Simulation summary

HSE06 predicts that an interfacial As dangling bond backed by three Ga, with Cl added, in HfO2/GaAs(110) (depth 1.1 Å in GaAs, interface 2 = lower (110) GaAs face meeting HfO2) (remark: one site in one model; shallow levels aren't counted; a lower structure may be missing; the passivant doesn't stay bonded at the defect; the defect moves or rebonds away from this site; its depth differs with its charge) has an energetically favoured charge state with E_F at the top of the GaAs valence band of -1 e and an equilibrium charge state with E_F at the conduction band edge of GaAs of -2 e.